compound  symmetry  theory  bulk modulus K [GPa]
ordered MgSi0.5Ge0.5O3  R3  MACE-MPA-0 (machine-learned potential)  180